Simulation summary

## orthorhombic Sr₂Rh₂Cd (Immm)
DFT (r2SCAN) results
interband ε2 (0.5 eV): 32
interband ε2 (0.75 eV): 23
interband ε2 (1 eV): 19
interband ε2 (1.25 eV): 17
interband ε2 (1.5 eV): 20
interband ε2 (2 eV): 13